Q: What does RPBE give for off-center O on Hf's site in HfSi2 (space group Cmcm) (remark: not checked against measurements)?
A: The formation energy above that of the most favorable O site, at the Hf-rich extreme where the formation energy of a native defect falls to zero is 2.12 eV, the formation energy above that of the most favorable O site, at the Si-rich extreme where the formation energy of a native defect falls to zero is 0.00 eV and the defect formation energy relative to the lowest-energy O site, with chemical potentials halfway between their extremes is 0.83 eV.